r2SCAN molecular dynamics gives a recoiling In atom in InGaAs2 (CuAu-ordered zinc blende structure, bonded to 4 As, 144-atom cell at 0 K, kicked along [-0.48 -0.73 1], 14° from pointing at a bonded neighbour, on a line that passes 0.6 Å from the As atom 2.5 Å ahead, one trajectory after a recoil of 10.9 eV) a PKA displacement at t = 76.12 fs of 1.45 Å, a PKA displacement at t = 113.61 fs of 1.75 Å, a PKA displacement at t = 166.11 fs of 1.99 Å, a PKA displacement at t = 248.61 fs of 1.85 Å, a PKA displacement at t = 376.11 fs of 1.56 Å and a PKA displacement at t = 556.11 fs of 0.91 Å.